First-principles data

[r2SCAN+SOC] IrO2 (P42/mnm): density of states N(E) averaged over approximately E_F ± 0.4 eV = 0.440 states/eV per atom
[HSE06] Sc₃HfC₂S₂ (P3m1, #156), S-site P (next to 3 Hf and 3 Sc), 1 in 8: density of states N(E) averaged over approximately E_F ± 0.4 eV = 0.172 states/eV per atom
[GAM] RhCo8 (I4/mmm): density of states N(E) averaged over approximately E_F ± 0.4 eV = 1.066 states/eV per atom, near-E_F spin polarization = -74.18 %, largest local spin magnetic moment μ_spin = 1.826 μ_B
[r2SCAN+rVV10] Ni2CuAl5 (R3m): density of states N(E) averaged over approximately E_F ± 0.4 eV = 0.432 states/eV per atom
[MS0] TaMo₂CrN₂ (P4mm, #99), Ta-site W, 1 in 4: density of states N(E) averaged over approximately E_F ± 0.4 eV = 0.361 states/eV per atom, near-E_F spin polarization = 8.44 %, total spin moment per cell = 6.798 μ_B, largest local spin magnetic moment μ_spin = 2.108 μ_B
[PBEsol] Pt2Cu3 (P42/m), Au substituting for Pt, 1 in 12: density of states N(E) averaged over approximately E_F ± 0.4 eV = 0.592 states/eV per atom
[PBEsol] Ga2PAs (P-1): density of states N(E) averaged over approximately E_F ± 0.4 eV = 0.384 states/eV per atom
[r2SCAN+rVV10] FeNbF₆ (Fm-3m, #225), neutral Nb vacancy, 32-atom cell: density of states N(E) averaged over approximately E_F ± 0.4 eV = 0.238 states/eV per atom, near-E_F spin polarization = -98.26 %, total spin moment per cell = 17 μ_B
[PBEsol] CuCrO₄ (C2/c, #15), neutral Cu vacancy, 36-atom cell (remark: doubtful: the average over energy may be far from the value at the Fermi level itself, and can even change the other way): density of states N(E) averaged over approximately E_F ± 0.4 eV = 0.253 states/eV per atom
[r2SCAN+SOC] Pt₆Ag₂Zn (Fmmm, #69): density of states N(E) averaged over approximately E_F ± 0.4 eV = 0.761 states/eV per atom
[BEEF-vdW] 1T-SiTe2 (P-3m1), Au substituting for Si, 11.1% Au: density of states N(E) averaged over approximately E_F ± 0.4 eV = 0.414 states/eV per atom
[r2SCAN+SOC] Sc₄Cu₂GaAl (R-3m, #166), Al-site Pb, 1 in 4: density of states N(E) averaged over approximately E_F ± 0.4 eV = 0.619 states/eV per atom
[optB88-vdW] AgCu3Al6 (P3m1), Pd substituting for Cu (site 1 of 3), 1 in 12: density of states N(E) averaged over approximately E_F ± 0.4 eV = 0.281 states/eV per atom
[rVV10] TaPtTe₅ (P2₁/m, #11), neutral Te vacancy (2-fold site), 28-atom cell: density of states N(E) averaged over approximately E_F ± 0.4 eV = 0.391 states/eV per atom
[r2SCAN+SOC] Ca₃Pt₂Rh₂Ge₄ (C2/m, #12): density of states N(E) averaged over approximately E_F ± 0.4 eV = 0.377 states/eV per atom
[HSE06] Ba₆RhSb₂ (P31m, #157), neutral Sb vacancy, 27-atom cell: density of states N(E) averaged over approximately E_F ± 0.4 eV = 0.762 states/eV per atom